DFT results

crystal, space group, system, theory, remark, result
rutile GeO2, P42/mnm, "aluminum replacing germanium, net spin 1 μB at charge 0 and 0 μB at charge -1", HSE06, such values missed their lab check, "ħΩ (charge 0, 0/-1 configuration coordinate) 37 meV; lattice relaxation energy in charge state -1, starting from the relaxed structure of charge state 0 1.31 eV; SHR in charge state -1, from the geometry of charge state 0 25; ħΩ (charge -1, 0/-1 configuration coordinate) 46 meV; emission linewidth at 0 K for electron capture by the 0 charge state 0.65 eV"
cubic Sc2O3, -, "scandium vacancy defect, on the Sc site with 6 O neighbours at a mean 2.12 Å, net spin 1 μB at charge +2 and 0 μB at charge +1", r2SCAN, the same atoms are lower as another defect; the spin is unsure; may be a broken-symmetry spin state; such values missed their lab check, "ħΩ (charge +2, +2/+1 configuration coordinate) 36 meV; lattice relaxation energy in charge state +1, starting from the relaxed structure of charge state +2 0.81 eV; SHR in charge state +1, from the geometry of charge state +2 15; ħΩ (charge +1, +2/+1 configuration coordinate) 44 meV; emission linewidth at 0 K for electron capture by the +2 charge state 0.46 eV"
alpha-quartz SiO2, P3221, "interstitial lithium atom complexed with carbon replacing oxygen, net spin 2 μB at charge +1 and 1 μB at charge 0, in a metastable form at charge +1", r2SCAN, the pair isn't bound at some charges; such values missed their lab check, "ħΩ (charge +1, +1/0 configuration coordinate) 42 meV; lattice relaxation energy in charge state 0, starting from the relaxed structure of charge state +1 1.35 eV; SHR in charge state 0, from the geometry of charge state +1 23; ħΩ (charge 0, +1/0 configuration coordinate) 51 meV; emission linewidth at 0 K for electron capture by the +1 charge state 0.70 eV"
zinc-blende GaAs, F-43m, "sodium replacing gallium, net spin 1 μB at charge -1 and 0 μB at charge -2", r2SCAN, such values missed their lab check, "ħΩ (charge -1, -1/-2 configuration coordinate) 8 meV; lattice relaxation energy in charge state -2, starting from the relaxed structure of charge state -1 0.19 eV; SHR in charge state -2, from the geometry of charge state -1 18; ħΩ (charge -2, -1/-2 configuration coordinate) 10 meV; emission linewidth at 0 K for electron capture by the -1 charge state 0.10 eV"
monoclinic ZrO2, -, "chlorine replacing oxygen, on the O site with 3 Zr neighbours at a mean 2.09 Å, net spin 1 μB at charge +2 and 0 μB at charge +1", HSE06, one charge is never the lowest (negative U); such values missed their lab check, "ħΩ (charge +2, +2/+1 configuration coordinate) 27 meV; lattice relaxation energy in charge state +1, starting from the relaxed structure of charge state +2 1.42 eV; SHR in charge state +1, from the geometry of charge state +2 40; ħΩ (charge +1, +2/+1 configuration coordinate) 31 meV; emission linewidth at 0 K for electron capture by the +2 charge state 0.57 eV"
beta-Si3N4, P63/m, "C on Si's site next to a vacancy of N, on the N site with 3 Si neighbours at a mean 1.73 Å, net spin 1 μB at charge +2 and 0 μB at charge +1", HSE06, one charge is never the lowest (negative U); such values missed their lab check, "ħΩ (charge +2, +2/+1 configuration coordinate) 34 meV; lattice relaxation energy in charge state +1, starting from the relaxed structure of charge state +2 1.72 eV; SHR in charge state +1, from the geometry of charge state +2 34; ħΩ (charge +1, +2/+1 configuration coordinate) 47 meV; emission linewidth at 0 K for electron capture by the +2 charge state 0.67 eV"
rhombohedral LaAlO3, -, "magnesium replacing aluminum, net spin 3 μB at charge +2 and 2 μB at charge +1", DD-r²SCAN, such values missed their lab check, "ħΩ (charge +2, +2/+1 configuration coordinate) 29 meV; lattice relaxation energy in charge state +1, starting from the relaxed structure of charge state +2 1.42 eV; SHR in charge state +1, from the geometry of charge state +2 36; ħΩ (charge +1, +2/+1 configuration coordinate) 35 meV; emission linewidth at 0 K for electron capture by the +2 charge state 0.63 eV"
hexagonal La2O3, P-3m1, "C on La's site, net spin 3 μB at charge +4 and 2 μB at charge +3, in a metastable form at charge +3", r2SCAN, it has rearranged away from the named sites; the same atoms are lower as another defect; the spin is unsure; one charge would lose its carrier to a band; such values missed their lab check, "ħΩ (charge +4, +4/+3 configuration coordinate) 15 meV; lattice relaxation energy in charge state +3, starting from the relaxed structure of charge state +4 0.57 eV; SHR in charge state +3, from the geometry of charge state +4 17; ħΩ (charge +3, +4/+3 configuration coordinate) 22 meV; emission linewidth at 0 K for electron capture by the +4 charge state 0.37 eV"
sphalerite (ZnS), -, "phosphorus replacing sulfur, net spin 1 μB at charge 0 and 0 μB at charge -1", r2SCAN, such values missed their lab check, "ħΩ (charge 0, 0/-1 configuration coordinate) 16 meV; lattice relaxation energy in charge state -1, starting from the relaxed structure of charge state 0 0.31 eV; SHR in charge state -1, from the geometry of charge state 0 13; ħΩ (charge -1, 0/-1 configuration coordinate) 20 meV; emission linewidth at 0 K for electron capture by the 0 charge state 0.22 eV"
bixbyite In2O3, -, "cadmium replacing indium, on the In site with 6 O neighbours at a mean 2.19 Å, net spin 2 μB at charge +1 and 1 μB at charge 0", r2SCAN, the same atoms are lower as another defect; such values missed their lab check, "ħΩ (charge +1, +1/0 configuration coordinate) 28 meV; lattice relaxation energy in charge state 0, starting from the relaxed structure of charge state +1 0.38 eV; SHR in charge state 0, from the geometry of charge state +1 7.9; ħΩ (charge 0, +1/0 configuration coordinate) 34 meV; emission linewidth at 0 K for electron capture by the +1 charge state 0.35 eV"
antiferrodistortive SrTiO3, -, "copper replacing titanium, net spin 1 μB at charge +2 and 0 μB at charge +1", HSE06, a lower electronic state was found; depends on the cell's size; may include a distortion of the host itself; such values missed their lab check, "ħΩ (charge +2, +2/+1 configuration coordinate) 31 meV; lattice relaxation energy in charge state +1, starting from the relaxed structure of charge state +2 1.57 eV; SHR in charge state +1, from the geometry of charge state +2 41; ħΩ (charge +1, +2/+1 configuration coordinate) 34 meV; emission linewidth at 0 K for electron capture by the +2 charge state 0.65 eV"
wurtzite ZnO, P63mc, "platinum replacing zinc, net spin 2 μB at charge +2 and 1 μB at charge +1", r2SCAN, the spin is unsure; such values missed their lab check, "ħΩ (charge +2, +2/+1 configuration coordinate) 10 meV; lattice relaxation energy in charge state +1, starting from the relaxed structure of charge state +2 0.78 eV; SHR in charge state +1, from the geometry of charge state +2 39; ħΩ (charge +1, +2/+1 configuration coordinate) 16 meV"
diamond-cubic Ge, -, "substitutional tin complexed with substitutional sulfur, net spin 1 μB at charge +1 and 0 μB at charge 0", DD-r²SCAN, it has rearranged away from the named sites; one vibration describes it poorly; such values missed their lab check, "ħΩ (charge +1, +1/0 configuration coordinate) 15 meV; SHR in charge state 0, from the geometry of charge state +1 4.4; ħΩ (charge 0, +1/0 configuration coordinate) 14 meV"
InGaZnO4, P2/m, "nitrogen replacing oxygen complexed with lithium replacing zinc, with its cations ordered, on the O site with 2 Ga + 2 Zn neighbours at a mean 2.03 Å, net spin 2 μB at charge +2 and 1 μB at charge +1, in a metastable form at charge +2", r2SCAN, one charge is never the lowest (negative U); one charge would lose its carrier to a band; such values missed their lab check, "ħΩ (charge +2, +2/+1 configuration coordinate) 19 meV; lattice relaxation energy in charge state +1, starting from the relaxed structure of charge state +2 1.35 eV; SHR in charge state +1, from the geometry of charge state +2 49; ħΩ (charge +1, +2/+1 configuration coordinate) 24 meV"
anatase TiO2, I41/amd, "zinc replacing titanium, net spin 2 μB at charge +2 and 1 μB at charge +1", r2SCAN, the same atoms are lower as another defect; one charge would lose its carrier to a band; such values missed their lab check, "ħΩ (charge +2, +2/+1 configuration coordinate) 30 meV; lattice relaxation energy in charge state +1, starting from the relaxed structure of charge state +2 1.00 eV; SHR in charge state +1, from the geometry of charge state +2 20; ħΩ (charge +1, +2/+1 configuration coordinate) 44 meV; emission linewidth at 0 K for electron capture by the +2 charge state 0.61 eV"
HfSiO4, I41/amd, "boron replacing silicon, net spin 2 μB at charge +1 and 1 μB at charge 0", r2SCAN, the same atoms are lower as another defect; one charge would lose its carrier to a band; such values missed their lab check, "ħΩ (charge +1, +1/0 configuration coordinate) 21 meV; lattice relaxation energy in charge state 0, starting from the relaxed structure of charge state +1 0.75 eV; SHR in charge state 0, from the geometry of charge state +1 20; ħΩ (charge 0, +1/0 configuration coordinate) 27 meV; emission linewidth at 0 K for electron capture by the +1 charge state 0.50 eV"
diamond (C), -, "substitutional indium, net spin 2 μB at charge +1 and 1 μB at charge 0", HSE06, such values missed their lab check, "ħΩ (charge +1, +1/0 configuration coordinate) 66 meV; lattice relaxation energy in charge state 0, starting from the relaxed structure of charge state +1 0.19 eV; SHR in charge state 0, from the geometry of charge state +1 2.6; ħΩ (charge 0, +1/0 configuration coordinate) 74 meV; emission linewidth at 0 K for electron capture by the +1 charge state 0.28 eV"
periclase (MgO), -, "cadmium replacing magnesium, net spin 1 μB at charge +1 and 0 μB at charge 0", r2SCAN, one charge would lose its carrier to a band; such values missed their lab check, "ħΩ (charge +1, +1/0 configuration coordinate) 53 meV; lattice relaxation energy in charge state 0, starting from the relaxed structure of charge state +1 0.70 eV; SHR in charge state 0, from the geometry of charge state +1 8.7; ħΩ (charge 0, +1/0 configuration coordinate) 69 meV; emission linewidth at 0 K for electron capture by the +1 charge state 0.59 eV"
monoclinic HfO2, -, "lutetium replacing hafnium complexed with indium replacing hafnium, net spin 1 μB at charge -1 and 0 μB at charge -2, in a metastable form at charge -1", HSE06, one charge is never the lowest (negative U); the pair isn't bound at some charges; such values missed their lab check, "ħΩ (charge -1, -1/-2 configuration coordinate) 23 meV; lattice relaxation energy in charge state -2, starting from the relaxed structure of charge state -1 1.25 eV; SHR in charge state -2, from the geometry of charge state -1 38; ħΩ (charge -2, -1/-2 configuration coordinate) 28 meV; emission linewidth at 0 K for electron capture by the -1 charge state 0.53 eV"
monoclinic Ga2O3, -, "oxygen vacancy defect complexed with lithium replacing gallium, on the Ga site with 4 O neighbours at a mean 1.84 Å and the O site with 3 Ga neighbours at a mean 1.91 Å, net spin 2 μB at charge +2 and 1 μB at charge +1", HSE06, such values missed their lab check, "ħΩ (charge +2, +2/+1 configuration coordinate) 34 meV; lattice relaxation energy in charge state +1, starting from the relaxed structure of charge state +2 1.25 eV; SHR in charge state +1, from the geometry of charge state +2 29; ħΩ (charge +1, +2/+1 configuration coordinate) 38 meV"